Computed values

The etch step (*O)3SiF + HBr(g) → (*O)2SiBrF + *OH (HBr breaking the Si-O back bond) on amorphous SiO2 with a surface OH density of 4.1 nm⁻² (site: Si, initial bonds: F 1.56 Å, O 1.61 Å, O 1.62 Å, O 1.63 Å, bond broken: 1.63 Å, cell area: 1.45 nm²) was studied in transition-state theory on HSE06-D3(BJ)//r2SCAN+rVV10 with a ωB97M-V cluster correction (remark: r2SCAN+rVV10 missed its lab check on barriers; one patch of a glass that a learned potential made; one site of one small amorphous model; the surface is metastable, as it has a lower form), where its log10(r/s⁻¹) for barrier crossing per vacant site from the gas at 1 Torr and 25 °C equals -12.6, its log10(r/s⁻¹) for barrier crossing per vacant site from the gas at 1 Torr and 250 °C equals -6.2, its log10(r/s⁻¹) for barrier crossing per vacant site from the gas at 1 Torr and 600 °C equals -2.7, its decadic logarithm of the barrier-crossing rate constant in s⁻¹ from the adsorbed state at 25 °C equals -12.1, its decadic logarithm of the barrier-crossing rate constant in s⁻¹ from the adsorbed state at 250 °C equals -1.9 and its decadic logarithm of the barrier-crossing rate constant in s⁻¹ from the adsorbed state at 600 °C equals 3.4.